Computed values

[r2SCAN with spin–orbit coupling] AuSiP (R3m, rhombohedral), hole carriers (remark: The undoped crystal's own electrons and holes change the coefficient by 10 μV/K or more up to 10¹⁹ per cm³ at 900 K, and the second set's often at heavier doping and lower temperature too. Those values hang on the gap, and on giving electrons and holes the same relaxation time. r2SCAN usually makes a gap too narrow. HSE06 gives these bands a gap of 1.34 eV): largest ratio of power factor to scattering time at 300 K = 99 ×10¹⁰ W/(m K² s), largest ratio of power factor to scattering time at 600 K = 190 ×10¹⁰ W/(m K² s), largest ratio of power factor to scattering time at 900 K = 240 ×10¹⁰ W/(m K² s)
[DFT-r2SCAN] Zn2GaSbO6 (R3): cv at 298 K = 0.455 J/(g K)
[r2SCAN+U+rVV10] V3As2O9 (P4bm), at 600 K: 3rd-order/2nd-order force ratio in percent for thermal displacements with classical statistics = 21, 100 × τ_4ph⁻¹/τ_total⁻¹ for heat-carrying modes = 12, percentage contribution of tunneling to thermal conductivity = 17
[DFT-r2SCAN] Cu2InAlSe3S (P1) (remark: signs depend on the cell's orientation): Pockels coefficient r13 = -0.95 pm/V, Pockels coefficient r53 = -0.81 pm/V, Pockels coefficient r11 = -0.72 pm/V, Pockels coefficient r31 = -0.62 pm/V, Pockels coefficient r43 = 0.34 pm/V, Pockels coefficient r22 = 0.29 pm/V
[r2SCAN+U+rVV10] Cs3Fe2Br9 (P63/mmc): u_rms of Cs along c at 298 K = 0.171 Å, rms displacement of Cs perpendicular to c at 298 K = 0.162 Å, u_rms of Fe along c at 298 K = 0.136 Å, rms displacement of Fe perpendicular to c at 298 K = 0.141 Å, u_rms of Br along c at 298 K = 0.155 Å, rms displacement of Br perpendicular to c at 298 K = 0.152 Å
[r2SCAN+U] MgCrSF5 (P-1, triclinic): spontaneous electric polarisation (Ps) = 0.0 μC/cm2
[DFT-r2SCAN] Pd3Se2 (R32): room-temperature resistivity = 26 μΩ·cm
[DFT-r2SCAN] SrGa2SnO6 (R-3, rhombohedral): root-mean-square displacement of Sr along one axis at 0 K = 0.042 Å, root-mean-square displacement of Ga along one axis at 0 K = 0.037 Å, root-mean-square displacement of Sn along one axis at 0 K = 0.031 Å, root-mean-square displacement of O along one axis at 0 K = 0.053 Å